compound & space group & system & functional & calculated bandgap [eV] \\
\hline
AlAgZn & P-6m2 & - & hybrid DFT (HSE06) & 0.00 \\
BaSn2Te3 & P-3m1 & - & TM & 0.74 \\
Ta2Nb2AsN3 & Pmm2 & -0.8% biaxial strain in the (001) plane & hybrid DFT (HSE06) & 0.35 \\
K2NaH2F & Cm & biaxially strained by +2.4% in the (001) plane & GW (G₀W₀@r2SCAN) & 6.01 \\
KNa2ZnH5 & Immm & biaxially strained by -0.5% in the (001) plane & r2SCAN+D3(BJ)-ATM & 1.31 \\
Sr2BiBr2 & I4/mmm & - & hybrid DFT (HSE06) & 0.00 \\
TiSi2C3 & P3m1 & -3% uniaxial deformation along [0001], cell otherwise fixed & GW (G₀W₀@r2SCAN) & 1.84 \\
HfNiCuIn & F-43m & -3% biaxial strain in the (001) plane & hybrid DFT (HSE06) & 0.00 \\
Pb2Cd2SSe3 & R3m & with the lattice vectors of Sn2Cd2SSe3 & HSEsol & 0.78 \\
BaTiN2 & P4/nmm & with the lattice vectors of BaHfN2 & DFT (LDA) & 0.65 \\
RuPdSi2 & Fm-3m & - & hybrid DFT (HSE06) & 0.00 \\
CsNaCdSe2 & I-4m2 & with the lattice vectors of CsNaCdS2 & BLYP & 1.34 \\
InGa2AlAs4 & Pmm2 & biaxially strained by -0.8% in the (001) plane & hybrid DFT (HSE06) & 1.29 \\
MnCo2Sn & Fm-3m & biaxially strained by +3% in the (001) plane & DFT (r2SCAN) & 0.00 \\
ZrSn2S2Se4 & P3m1 & +2.4% uniaxial strain along [0001] & DFT (r2SCAN) & 0.82 \\
RbKNaRhH6 & P3m1 & - & DFT (LDA) & 2.81 \\